Formula  Space group  Case  measured  Functional  Remark  Result
AlN  F-43m  (110) surface, 4.7 Å film  bulk AlN (zincblende, F-43m): band gap 5.4 eV (0 K)  PBE0@PBE  -  computed energy band gap 3.53 eV
ordered Mg0.5Zn0.5O  P-4m2  -  Mg0.5Zn0.5O (alloy): band gap 4.5 eV (film)  PBE+D3  -  computed energy band gap 1.95 eV
ZrHf2C3(10-10) surface  P-3m1  thickness t = 11.4 Å  -  PBE  -  mean nearest-neighbor separation 2.226 Å; slab thickness d between the centres of the outermost atoms 10.09 Å; shortest interatomic distance 2.137 Å
BiSb3Se6  Cm  substitutional magnesium impurity at the antimony site (Mg_Sb) (site 1 of 3), site fraction 1/9  -  PBEsol  doubtful: it includes the strain energy of another functional's geometry  substitution energy E_sub -1.57 eV
ordered TaW0.5Mo0.5N2  P-6m2  substitutional hafnium impurity at the tungsten site (Hf_W), site fraction 1/4  -  SevenNet-l3i5 (machine-learned potential)  -  substitution energy E_sub -3.14 eV
Al4NiPtCo2(110) surface  P4/mmm  thickness t = 8.0 Å  -  PBEsol  -  D(E) averaged from about 0.2 eV below to about 0.2 eV above E_F 0.667 states/eV per atom
elemental silicon(111) surface  -  15.8 Å film with H-terminated surfaces  -  r2SCAN  -  IP 4.90 eV
δ′-Al3Li(111) surface  -  thickness t = 11.6 Å  -  PBEsol  -  computed energy band gap 0.00 eV
ordered Al0.5Ga0.5N  Pca2_1  -  -  PBEsol  -  computed energy band gap 2.81 eV
ordered Cs0.5Rb0.5Cl  P4/mmm  substitutional selenium impurity at the chlorine site (Se_Cl), site fraction 1/16  -  PBEsol  -  substitution energy E_sub 3.32 eV
Ga3As2P  I-4m2  (100) surface, 8.0 Å film  -  r2SCAN  -  mean nearest-neighbor separation 2.385 Å; slab thickness d between the centres of the outermost atoms 6.484 Å; shortest interatomic distance 2.326 Å
perovskite potassium trifluoromagnesate  Pm-3m  -  a = 4.01 Å (perovskite, cubic perovskite cell)  r2SCAN  -  lattice constant a 3.971 Å